RuCo2WP4 (P-6m2); DFT (r2SCAN); volume: 12.9 Å3/atom